Simulation summary

We ran r2SCAN on O3TeZn (P21/c, no. 14) and found that its distance between the nearest tellurium and oxygen atoms is 1.87 angstrom and its distance between the nearest zinc and oxygen atoms is 1.97 angstrom.